1. Ba8Bi5F [I-4]: r2SCAN+rVV10 volume 41.1 Å^3/atom
2. GaRuSc2 [P4/mmm]: r2SCAN volume 17.5 Å^3/atom
3. V(SO4)2 [C2/m]: r2SCAN+U+rVV10 volume 12.4 Å^3/atom
4. F10OSr2V2 [Cmce]: r2SCAN+U volume 13.7 Å^3/atom
5. Br10NiSc6 [P-1]: r2SCAN+rVV10 volume 26.0 Å^3/atom
6. Co2ZnZr6 [Immm]: r2SCAN volume 19.5 Å^3/atom
7. Cl8KPuSn2 [P-1]: r2SCAN+U volume 32.1 Å^3/atom
8. NaRbTe5 [Cm]: r2SCAN+rVV10 volume 36.4 Å^3/atom
9. F12Hg3Rb5 [P-62m]: r2SCAN volume 19.7 Å^3/atom
10. PdSn2Y [P4/nmm]: r2SCAN volume 23.1 Å^3/atom
11. Al2Ba3Sn4 [C2/m]: r2SCAN volume 32.5 Å^3/atom
12. AuNi2Pt [Pmmm]: r2SCAN volume 13.7 Å^3/atom
13. Cl6Li2MnSr [R3]: r2SCAN+U volume 23.0 Å^3/atom
14. LaGd3V4O16 [C222]: r2SCAN volume 14.1 Å^3/atom
15. AgMg2N [Cmcm]: r2SCAN volume 14.9 Å^3/atom
16. Mn2PuSi2 [I4/mmm]: r2SCAN volume 16.9 Å^3/atom
17. Al4GeRu5 [P4/mmm]: r2SCAN volume 13.3 Å^3/atom
18. Ga4Mn2Ti [I4/mmm]: r2SCAN volume 14.7 Å^3/atom
19. ordered Zr0.5Ti0.5As0.5P0.5 [P-6m2]: r2SCAN volume 17.8 Å^3/atom
20. Ce2AsTe3 [P-4m2]: r2SCAN+rVV10 volume 28.8 Å^3/atom
21. K3Ac2PuO6 [C2/m]: r2SCAN+U volume 19.2 Å^3/atom
22. BiSb2Sn4 [R-3m]: r2SCAN+rVV10 volume 29.6 Å^3/atom
23. MgMnSn4 [I4/mcm]: r2SCAN volume 23.1 Å^3/atom
24. AgIn3Mg4 [P4/mmm]: r2SCAN volume 21.6 Å^3/atom